Simulation summary

With r²SCAN+rVV10, against HSE06's band edges, we obtain for gold incorporated on the cadmium sublattice (Au_Cd) in BeCdTe2 (space group Pna21, orthorhombic) an acceptor level above the VBM of 0.62 eV and an energy separation between the deepest defect level and the nearest band edge of 0.62 eV.